formula	space group	system	theory	result
ordered Sc0.6In0.2Ga0.2N	Cm	neutral nitrogen vacancy (V(N)) (next to 1 Ga and 5 Sc), 30-atom cell	PBEsol	calculated widest gap near the Fermi level 0.335 eV; calculated gap between filled and empty levels 0.000 eV
ZrVSi2	Pmn2_1	(100) face, 5.5 Å film	LDA	work function 4.18 eV